Simulation summary

In2GaAlO6 in R3 by vdW-DF-cx (remark: doubtful: it includes the strain energy of another functional's geometry) -> mixing enthalpy with respect to R3 Ga3AlO6 and R3 In3AlO6 0.142 meV per atom